Computed values

| compound | symmetry | case | method | shortest Rh–P separation, defect charge -1 [Å] | Rh dopant offset from the lattice site at q = -1 [Å] | shortest Rh–P separation, defect charge -2 [Å] | Rh dopant offset from the lattice site at q = -2 [Å] |
|---|---|---|---|---|---|---|---|
| InAlP2 | P-4m2 | Rh on Al's site | DFT-HSE06 | 2.31 | 0.26 | 2.34 | 0.22 |